First-principles data

crystal; symmetry; method; cell volume per atom [A^3/atom]
BaEu3H4Cl4; I4mm; r2SCAN; 19.9
orthorhombic Ti6SnPb intermetallic; #38; r2SCAN; 18.1
monoclinic Cd2Pb2S3Te; #8; PBEsol; 24.7
rhombohedral ZnMg3C4N8; #166; r2SCAN; 10.8
monoclinic Cu2Ag2Ba2Se3S; #8; LDA; 22.2
orthorhombic CuGe2As3; #44; r2SCAN+SOC; 22.0
orthorhombic Sr2Ni3 intermetallic; #64; r2SCAN; 20.0
monoclinic tin zinc oxide SnZnO2; #6; r2SCAN; 14.9
tetragonal MnRh5In4 intermetallic; #123; PBEsol; 15.7
tetragonal Ni2RhPdAsP; #99; HSE06; 12.7
tetragonal zirconium nickel phosphide Zr4NiP; #124; PBEsol; 17.9
trigonal titanium tantalum indium carbide Ti3TaIn2C2; #156; PBEsol; 14.8